Calculated properties

RPBE//rev-vdW-DF2 predicts that CHCC* dissociation into CH* and C2* on W(110) has an activation barrier from the adsorbed reactant of 0.34 eV.

rev-vdW-DF2 predicts that the reaction SiOC(CH3)(CHC(CH3)(O))* → acac* + Si* on Co/Si-terminated CoSi(100) (acac: acetylacetonate) (remark: this method missed its lab check) has an activation barrier from the adsorbed reactant of 0.84 eV.